monoclinic PtTeO3 (P21/m) | r2SCAN+rVV10 | calculated bandgap 1.4 eV